DFT results

Q: What does r2SCAN give for Cr1 Mo1 Pt1 Ru1 [Pmmm, orthorhombic]?
A: The D(EF) is 0.72 per eV per atom.

Q: What does r2SCAN+rVV10 give for S2 Se1 Te3 Y6 [C2/m, monoclinic]?
A: The D(EF) is 0.30 per eV per atom.